According to DD-RSH-CAM, interstitial nickel (Ni_i) in tetragonal ordered Ge0.25Si0.75 in P-4m2, No. 115 (atomically ordered alloy) (remark: a lower state may be missing; less sure for a partly filled d or f shell; this method missed its lab check) has an Ec − ε(0/+1) of 0.02 eV.

According to r2SCAN, O on N's site with added H near the interface of Al2O3 on GaN(0001) (0.9 Å deep in GaN, interface 1, Ga-face (0001) GaN/Al2O3) (remark: one site in one model; this method missed its lab check) has an O–H bond length in charge state +2 of 0.973 Å, a ν̃_harm(O-H), charge state +2 of 3633 cm⁻¹, an anharmonic O-H stretch LVM frequency, charge state +2 of 3452 cm⁻¹, a harmonic O-D bond-stretching wavenumber, charge state q = +2 of 2645 cm⁻¹ and an anharmonic fundamental O–²H stretch wavenumber, charge state +2 of 2548 cm⁻¹.

At the dielectric-dependent range-separated hybrid r2SCAN level, a complex of two neighboring N_Se defects, one in each Se plane, in free-standing single-layer 2H-MoSe2 shows a lowest-energy charge state for a mid-gap Fermi level of 0.00 e, a stable charge state, max. of 0.00 e and a minimum stable charge state of -2 e.

At the RPBE on rescaled rev-vdW-DF2 geometries level, the hexagonal MoSi2(10-11) surface (Si-terminated) containing one Ag-on-Mo point defect at a depth of 2.4 Å (remark: the same calculation in rev-vdW-DF2 missed its lab check on pure metals; metastable, as a structure with a displaced host atom lies lower) shows an Ag-for-Mo substitution energy vs. solid silver and molybdenum of 2.87 eV and a ΔE_seg (this site minus the equivalent site at 4.6 Å depth) of -0.58 eV.

According to PBEsol, the band of the antisymmetric C-H stretch of CH3 bonded to N (2 modes per cell) at the reacting site after the step SiMe3(NMe2) → SiMe3* + NMe2* on clean Ge(100)-p(2×2) with buckled dimers (lateral cell size 1.3 nm²) (remark: the product may have lower forms) has an average length of the stretching bonds of 1.106 Å.

According to PBEsol ΔSCF on HSE06 geometries, a Hf atom (bonded to 6 O at 1.97 to 2.17 Å; 4.0 Å from the defect's centre; 3.3 Å into the amorphous Hf0.5Zr0.5O2 from the interface) at interstitial H (charge -1; 3.0 Å into the amorphous Hf0.5Zr0.5O2 from the interface) in a stack of all-amorphous Hf0.5Zr0.5O2-on-SiO2 stack (remark: atoms' shifts narrowly missed their lab check; one small model of the interface; the frozen core made Hf's shifts 21% too large in test molecules) has a Hf 4f BE shift vs. the same atom without the defect of -0.09 eV, a Hf 4f initial-state shift referenced to the same atom without the defect of -0.10 eV and a final-state component of the Hf 4f CLS vs. the same atom in the defect-free cell of 0.01 eV.

At the PBEsol on HSE06 geometries level, Ag on Hf's site in monoclinic HfO2 in P21/c (charge -2, spin 1/2, about C1 symmetry, nucleus: Hf with 7 O at 1.97 to 2.25 Å, 3.82 Å from the atom with the most spin) shows a Voronoi atomic spin population ρ of 0.009 electrons.

At the r2SCAN level, Cr_i diffusion in trigonal Nb2N in P-31m, No. 162 (remark: not checked against measurements) shows a migration barrier within the (001) plane of 0.94 eV, a migration energy for three-dimensional diffusion of 1.08 eV, a solution energy at the highest saddle point, relative to bulk Cr of 6.40 eV, an energy cost of the true interstitial over the most stable form, where it replaces a host atom on its site of 0.16 eV and a direct interstitial hopping barrier (no intermediate substitutional configuration) of 0.78 eV.

At the r2SCAN on HSE06 geometries level, In on Ga's site next to a vacancy of Ga in wurtzite GaN in P63mc (charge 0, spin 3/2, about Cs symmetry, nucleus: N with 3 Ga at 1.94 Å, with the most spin) (remark: in a test radical the isotropic part was over 25% off the all-electron value) shows a ¹⁴N Fermi contact hyperfine constant of 19.1 MHz and a ¹⁴N dipolar HFCC A_dip (A∥ = A_iso + 2A_dip) of 11.8 MHz.

At the rev-vdW-DF2 on r2SCAN+rVV10 geometries level, one NO molecule on free-standing graphene with a six-atom hole (one ring) (dissociated and chemisorbed) (remark: one such state, which may not be the lowest; the spin state depends on the k-mesh) shows a m_opp,max within the PAW sphere of 0.50 μ_B and a largest on-site moment in the PAW sphere, magnitude of 0.50 μ_B.

According to optB86b-vdW on r2SCAN geometries, vacancy-mediated sodium diffusion in trigonal Ni2Al3 in P-3m1, No. 164 (substituting for Al, as a complex with a vacant Al site) (remark: not checked against measurements; an upper bound; activation energies built on it missed their lab check) has a migration barrier within the (001) plane of 1.85 eV, an upper-bound activation energy for migration in three dimensions of 2.16 eV and an energy of the highest solute–vacancy exchange transition state above the lowest-energy solute–vacancy pair of 1.50 eV.

According to HSE06 on r2SCAN+rVV10 geometries, a free-standing (001) film of 6 cation layers cut from polar orthorhombic (Pca21) ZrO2 (polar axis c, at +1.5% biaxial strain, bare, faces named by its polarization as cut) (remark: not checked against measurements; the film left that phase as it relaxed, and what it became depends on the search; the k-mesh can miss a band edge) has an electron affinity (positive polarization face) of 2.92 eV and an electron affinity of the negative polar surface of 2.92 eV.

At the r2SCAN+rVV10 level, the reaction Ga-O + HBr → Ga-Br + H-O of one molecule with one Ga-O bond in Ga2O3 with an amorphous structure (one typical bond, r = 2.01 Å, θ(Ga–O–Ga) = 107°/131° to it, nearest neighbors of attacked Ga: 6 O, of leaving O: 3 Ga) (remark: a learned potential made the glass) shows a calculated gamma-point energy gap of the simulation cell before exposure to the molecule of 2.40 eV.

At the r2SCAN level, a Zn atom (bonded to 3 O; to 4 O without the defect; 1.89 Å from the defect) at an O vacancy with one H 3.4 Å away (charge -1; as H on metal; the missing O was bonded to 4 Zn; the metals nearest to the vacant site are In at 1.8 Å, Zn at 1.9 Å, Zn at 1.9 Å, Zn at 2.7 Å and Zn at 3.1 Å) in amorphous InZnO_x (In/Zn = 1/3) (remark: not checked against measurements; a learned potential made the glass; it may ionize in a larger cell; metals trap two of the electrons, and in HSE06 such forms are almost never as stable as charge +1; without the cell's charged background, about 0.2 eV higher per unit of positive charge; with the core hole its sign may differ) shows an initial-state contribution to the Zn 1s binding energy shift from the average over Zn atoms in the defect-free film of 0.30 eV and an initial-state chemical shift of the Zn 1s XPS binding energy from the same atom's defect-free value of 0.50 eV.

At the r2SCAN+rVV10 with HSE06 band edges level, interstitial Cr in orthorhombic Sb2Se3 in Pnma (remark: a lower state may be missing; a charge may not be stable; a further charge may be stable) shows a lowest thermodynamically stable charge state of -3 e.

At the r2SCAN level, K on Si's site in IrSi in Pnma shows a q_Bader(K) of 0.59 e, a local magnetic moment on K of 0 μ_B, a relaxation volume of 14.5 Å^3, a d_min(K-Ir) of 2.68 Å and a d_min(K-Si) of 2.94 Å.

At the ωB97X-D3(BJ) level, the transition state of the gas-phase oxidative addition Ir(EtCp)(CO) + NH3 → IrH(EtCp)(NH2)(CO) (on the singlet potential energy surface) shows an imag. freq. (abs. value) of 1295 cm⁻¹ and a q_Hirshfeld (first reactant fragment) of 0.03 e.

At the HSE06 level, a boron–boron defect pair (B_Si–B_Si) in orthorhombic Si2N2O in Cmc21, No. 36 (global-minimum configuration found for each charge state) (remark: the pair may not be bound; not checked against measurements) shows a ΔV_rel (q = -2, EF = EV) of -13.9 Å^3, an Ω_rel for q = -2 with EF at the conduction-band minimum of -32.4 Å^3, a biaxial strain coefficient of the formation energy ((001) plane, tensile strain positive) in charge state -2, Fermi energy at the valence-band maximum of 205 meV/% and a rate of change of formation energy with axial tensile strain, stress applied along [100] only, charge -2, electron chemical potential at the valence band maximum of 45 meV/%.

At the RPBE on r2SCAN geometries level, Sb_i diffusion in cubic NbC in Fm-3m, No. 225 (remark: not checked against measurements; the ideal crystal is unstable in this method; a lower path may be missing) shows a migration energy for three-dimensional diffusion of 4.16 eV, a solution energy at the highest saddle point, relative to bulk Sb of 15.19 eV and a direct interstitial hopping barrier (no intermediate substitutional configuration) of 1.36 eV.

According to r2SCAN+rVV10//rev-vdW-DF2, the reaction SiH3N(CH3)2* → N(CH3)2* + SiH3* on Si-terminated NbSi2(10-12) precovered with 13.7 Si per nm² (1.53 nm² cell) (remark: the same calculation in rev-vdW-DF2 missed its lab check on clean surfaces' barriers; the layer has a lower arrangement that the search missed; the surface itself rearranges; it binds differently on the clean surface) has a difference in gas-referenced transition-state energy between the covered and clean surfaces (covered − clean) of 0.89 eV.

According to r2SCAN ΔSCF on r2SCAN+rVV10 geometries, an O atom (in C8H24N4O3Ta; bonded to C, O and Ta) of the adsorbed product of the step O-Ta(NMe2)4* + O3 → O-Ta(NMe2)3(NMeCH2-OOOH)* (earlier: Ta(NMe2)5 binds at O-H and loses NMe2 as HNMe2) on α-cristobalite SiO2(101) with 4.9 single silanols per nm² (coverage 0.61 per nm²) (remark: its lab check passed, but had no case like this; the product may have lower forms; less sure, as electrons probably drifted into a level that the hole pulls down) has an O 1s BE (vs. E_vac of the adsorbate-free surface, one-point calibration to experiment) of 538.78 eV, an EB(O 1s) − EB(substrate O 1s) of 0.80 eV and a relaxation contribution to the O 1s chemical shift with respect to the substrate peak of -1.12 eV.

At the rev-vdW-DF2 level, the reaction Al(CH3CH(CH2)CH3)2(Me-amd)* → Al(CH3CH(CH2)CH3)(Me-amd)* + CH3CH(CH2)CH3* on Al/Cu-terminated η2-CuAl(001) (axes b < c < a) (Me-amd: N,N'-dimethylacetamidinate) (remark: this method puts whole depositions too far uphill) shows a ΔEr (each adsorbed species calculated separately) of -1.00 eV.

At the G0W0@ωB97X-D3(BJ)//ωB97X-D3(BJ) level, gaseous Se(CF3) (name: (trifluoromethyl)selenium) (remark: not checked against measurements) shows an EB of occupied level 13 (numbered from the HOMO, degenerate levels grouped) of 22.9 eV, an EB of occupied level 14 (numbered from the HOMO, degenerate levels grouped) of 24.5 eV, an EB of occupied level 15 (numbered from the HOMO, degenerate levels grouped) of 24.8 eV, an EB of occupied level 16 (numbered from the HOMO, degenerate levels grouped) of 38.5 eV and an EB of occupied level 18 (numbered from the HOMO, degenerate levels grouped) of 41.3 eV.

According to rev-vdW-DF2, the band of the O-H stretch of hydrogen-bonded OH bonded to Sn (one mode per cell) at the reacting site after the step O-SnMe3* + H2O → O-SnMe2(OH)* + CH4 (earlier: SnMe4 binds at O-H and loses Me as CH4) on amorphous InGaZnO4 with 6.9 OH per nm² (1.2 nm² cell) (remark: one small patch, and a learned potential made the glass; the product may have lower forms) has an average length of the stretching bonds of 0.995 Å.